At the r²SCAN with semicore states level, an O atom (bonded to 2 In and 2 Ga at 1.88 to 2.19 Å) in amorphous In-Ga-O with In:Ga = 3:1 (no defects, quench #4) (remark: such values missed their lab check; a learned potential made the glass) shows a quadrupole coupling C_Q of ¹⁷O of -2.71 MHz. At the r²SCAN level, substitutional Cu on an Ga site with added H near the amorphous Al2O3/amorphous InGaZnO4 interface (a-InGaZnO4 side of interface 1, d = 1.9 Å) (remark: one site in one model; the glass itself may hold the carrier; includes a wider rearrangement of the stack; its depth differs with its charge; the same calculation in HSE06 missed its lab check) shows a transition level above valence band of amorphous InGaZnO4 (+3/0) of 0.10 eV.